Calculated properties

crystal & symmetry & functional & remark & formation energy from the elements [eV/atom] \\
\hline
LaRhSi$_3$ & I4mm & revPBE & doubtful: it includes the strain energy of another functional's geometry & -0.81 \\
HfTiCN & P3m1 & DFT (PBEsol) & - & -1.23 \\
ZrMoGe$_2$ & R-3m & PET-OMAD-S (machine-learned potential) & - & -0.23 \\
TiAl3-type TaGa$_3$ & - & vdW-DF2 & doubtful: it includes the strain energy of another functional's geometry & 0.25 \\